compound & theory & remark & static k value \\
\hline
amorphous IGTO (Sn:Ga:In = 58:25:17) & r2SCAN & a learned potential made the glass & 13.8 \\